Simulation summary

PBE run on w-BN, ε_biax = -1% in the (10-10) plane finished: lattice constant c = 4.182 Å, density = 3.515 g/cm³, mean distance to the nearest neighbour = 1.557 Å, shortest distance from N to its first shell of neighbours = 1.557 Å, longest distance from N to its first shell of neighbours = 1.567 Å, strain normal to the (10-10) plane = 0.207 % [experiment: unstrained BN (w-BN, P63mc): a = 2.55, c = 4.213 Å (298 K, X-ray structural analysis); unstrained BN (w-BN, wurtzite-like, P63mc): density 3.49 g/cm³]
r2SCAN run on high-pressure rhombohedral KO3Cl (remark: doubtful) finished: lattice constant c = 8.504 Å
PBEsol run on ScMn2AlC (space group P4/mmm), spins alternating (001) planes finished: lattice constant c = 3.835 Å, density = 5.092 g/cm³, mean distance to the nearest neighbour = 2.123 Å
PBEsol run on In3GaN2As2 (space group P-4m2), ε_biax = -2% in the (100) plane finished: lattice constant c = 21.52 Å, density = 6.300 g/cm³, mean distance to the nearest neighbour = 2.254 Å, shortest distance from N to its first shell of neighbours = 2.077 Å, longest distance from N to its first shell of neighbours = 2.223 Å, strain normal to the (100) plane = 2.208 %